crystal & system & method & remark & E$_{act}$ [eV] & reverse barrier height with respect to the products in their adsorbed state [eV] \\
\hline
otherwise H-covered Si(001)-2×1 & reaction GeH2* → Ge* + H2(g) (elimination from an adsorbed fragment; the group's H leaves with one of its own H atoms) bridging neighbouring atoms of two dimers in one row (Si and Si), 2.36 nm² cell & rev-vdW-DF2//r2SCAN+rVV10 & not checked against measurements & 1.49 & 1.06 \\